formula & space group & theory & remark & result \\
\hline
Ti3C2P & P63/mmc & r2SCAN & metallic, and in good metals electrons carry most of the heat & electronic thermal conductivity from the Wiedemann–Franz law at 300 K 31.00 W/m-K; Debye sound velocity 6.14 km s⁻¹; maximum sound velocity over all directions 9.81 km s⁻¹; minimum acoustic velocity v_min over all propagation directions 5.09 km s⁻¹; acoustic impedance Z (polycrystal) 43.7 MRayl; minimum lattice thermal conductivity at 300 K (Cahill model) 1.52 W/m-K \\
rock-salt YBi & - & r2SCAN+rVV10 & metallic, and in good metals electrons carry most of the heat & r²SCAN Wiedemann-Franz electronic thermal conductivity κ_el at 300 K 28.00 W/m-K; Debye sound velocity 2.35 km s⁻¹; maximum sound velocity over all directions 4.30 km s⁻¹; minimum acoustic velocity v_min over all propagation directions 1.79 km s⁻¹; acoustic impedance Z (polycrystal) 29.6 MRayl; minimum lattice thermal conductivity at 300 K (Cahill model) 0.44 W/m-K \\
CaGaN & P4/nmm & r2SCAN+rVV10 & metallic, and in good metals electrons carry most of the heat & r²SCAN Wiedemann-Franz electronic thermal conductivity κ_el at 300 K 52.00 W/m-K; Debye sound velocity 4.07 km s⁻¹; maximum sound velocity over all directions 7.27 km s⁻¹; minimum acoustic velocity v_min over all propagation directions 3.51 km s⁻¹; acoustic impedance Z (polycrystal) 27.0 MRayl; minimum lattice thermal conductivity at 300 K (Cahill model) 1.04 W/m-K \\
Sc2SiTe & R-3m & r2SCAN+rVV10 & metallic, and in good metals electrons carry most of the heat & r²SCAN Wiedemann-Franz electronic thermal conductivity κ_el at 300 K 34.00 W/m-K; Debye sound velocity 3.49 km s⁻¹; maximum sound velocity over all directions 6.13 km s⁻¹; minimum acoustic velocity v_min over all propagation directions 2.71 km s⁻¹; acoustic impedance Z (polycrystal) 24.4 MRayl; minimum lattice thermal conductivity at 300 K (Cahill model) 0.74 W/m-K \\
HfTiN2 & P4/mmm & r2SCAN & metallic, and in good metals electrons carry most of the heat & electronic thermal conductivity from the Wiedemann–Franz law at 300 K 31.00 W/m-K; Debye sound velocity 4.73 km s⁻¹; maximum sound velocity over all directions 7.94 km s⁻¹; minimum acoustic velocity v_min over all propagation directions 3.85 km s⁻¹; acoustic impedance Z (polycrystal) 72.5 MRayl; minimum lattice thermal conductivity at 300 K (Cahill model) 1.41 W/m-K \\
Sc4Se3S & Cmmm & r2SCAN & metallic, and in good metals electrons carry most of the heat & electronic thermal conductivity from the Wiedemann–Franz law at 300 K 12.00 W/m-K; Debye sound velocity 3.42 km s⁻¹; maximum sound velocity over all directions 6.61 km s⁻¹; minimum acoustic velocity v_min over all propagation directions 2.42 km s⁻¹; acoustic impedance Z (polycrystal) 26.9 MRayl; minimum lattice thermal conductivity at 300 K (Cahill model) 0.82 W/m-K \\